Simulation summary

HSE06 gives a Ga vacancy near the interface of SiO2 on the polar faces of Al0.25Ga0.75N (5.8 Å into the Al0.25Ga0.75N from interface 1, the metal face, (0001), of Al0.25Ga0.75N against SiO2, at a site bonded to 4 N) (remark: one site in one model; the defect moves or rebonds away from this site; includes a wider rearrangement of the stack; not converged with the cell's size; an unsure charge correction; this method missed its lab check) a transition level above valence band of amorphous SiO2 (+3/0) of 1.89 eV and a transition level below conduction band of amorphous SiO2 (+3/0) of 5.59 eV. HSE06 predicts that interstitial O near the interface of SiO2 with GaN of either polarity (0.2 Å into the GaN from interface 1, the Ga face, (0001), of GaN against SiO2, bonded to 2 Ga + 1 N at charge +2, bonded to 3 Ga at charge -2) (remark: one site in one model; this method missed its lab check) has a transition level above valence band of amorphous SiO2 (0/-2) of 3.29 eV and a transition level below conduction band of amorphous SiO2 (0/-2) of 4.19 eV. HSE06 gives Si-site Sn near the boundary between SiO2 and polar-face 4H-SiC (1.2 Å into the amorphous SiO2 from interface 2, the C face, (000-1), of 4H-SiC against SiO2, at a site bonded to 1 C + 3 O) (remark: one site in one model; includes a wider rearrangement of the stack; its depth differs with its charge; this method missed its lab check) a transition level above valence band of amorphous SiO2 (-1/-2) of 5.13 eV and a transition level below conduction band of amorphous SiO2 (-1/-2) of 2.34 eV. HSE06 gives an interstitial O atom near the interface of a SiO2 layer on Si(111) (0.7 Å into Si, measured from interface 1, 2 Si bonds (q = 0), 2 Si bonds (q = -2)) (remark: one site in one model; one charge is only metastable; its rebonding leaves an atom further out short of a bond; this method missed its lab check) a transition level above valence band of amorphous SiO2 (0/-2) of 5.96 eV, a transition level below conduction band of amorphous SiO2 (0/-2) of 1.51 eV, a transition level above valence band of Si (-1/-2) of 1.34 eV, a transition level below conduction band of Si (-1/-2) of -0.22 eV, a transition level above valence band of amorphous SiO2 (-1/-2) of 4.84 eV and a transition level below conduction band of amorphous SiO2 (-1/-2) of 2.63 eV. HSE06 predicts that a single Ge vacancy in the near-interface region of SiO2 on (001)-oriented Ge (Δz = 4.9 Å into Ge from interface 1, site with coordination 4 (all Ge)) (remark: one site in one model; one charge is only metastable; not converged with the cell's size; this method missed its lab check) has a transition level above valence band of amorphous SiO2 (-2/-3) of 4.09 eV and a transition level below conduction band of amorphous SiO2 (-2/-3) of 3.38 eV. HSE06 predicts that near-interface O interstitial in the o-Hf0.5Zr0.5O2(100)/a-SiO2 stack (1.3 Å deep in a-SiO2 from interface 1, 1 O + 1 Si bonded in charge state 0, 1 Hf + 1 Si bonded in charge state -2) (remark: one site in one model; a metastable level; this method missed its lab check) has a transition level above valence band of amorphous SiO2 (-1/-2) of 2.08 eV and a transition level below conduction band of amorphous SiO2 (-1/-2) of 5.39 eV.